First-principles data

[HSE06+D3(BJ)] Hf2TaSe4Te2 (space group C2/m), +0.75% shear strain between [010] and [001]: theoretical band gap = 0.0 eV
[DFT-PBEsol] cubic Ti₆RhPd (space group Pm-3), keeping the V₆RhPd lattice: theoretical band gap = 0.0 eV
[r2SCAN+rVV10] monoclinic W₂N₃Cl₃ (space group Pm): theoretical band gap = 0.7 eV
[r2SCAN+D3(BJ)] rhombohedral CdZn₆Se₇ (space group R3m), -0.75% isotropic strain within the (0001) plane: theoretical band gap = 1.5 eV
[TASK] monoclinic NbSI₂ (space group C2), keeping the NbSBr₂ lattice: theoretical band gap = 1.1 eV
[DFT (LDA)] tetragonal Bi₂O₂Te (space group I4/mmm), +1.6% isotropic strain within the (100) plane: theoretical band gap = 0.0 eV
[optB88-vdW] rhombohedral Mn₂CrGeS₆ (space group R3), uniaxial strain ∥ [0001]: +1.5%: theoretical band gap = 0.0 eV
[TASK] Tl2CdPbS4 (space group I-42m): theoretical band gap = 1.1 eV
[DFT-HSE06] φ-AgIn₂, uniaxial strain ∥ [110]: +1%: theoretical band gap = 0.0 eV [measured: unstrained AgIn2 (C16, I4/mcm): band gap = 0 eV (a metal, no gap)]
[HSE06@PBE] tetragonal ZnGaAlS₄ (space group I-4), P = 1 GPa: theoretical band gap = 4.1 eV
[DFT-HSE06] Nb4Mn (space group I4/m): theoretical band gap = 0.0 eV
[DFT-HSE06] hexagonal Cu₃Ag (space group P6₃/mmc): theoretical band gap = 0.0 eV
[HSE06+D3(BJ)] orthorhombic CuF₂ (space group Cmce) (remark: not the ground state): theoretical band gap = 4.0 eV
[DFT-r2SCAN] orthorhombic AgC₂N₃ (space group Pnma), +1.5% isotropic strain within the (001) plane: theoretical band gap = 3.9 eV
[DFT-HSE06] Hf4ZrN4 (space group I4/m), -1% biaxial strain in the (001) plane: theoretical band gap = 0.0 eV
[DFT-PBEsol] trigonal Ba₃ScBi₂O₉ (space group P-3m1): theoretical band gap = 0.0 eV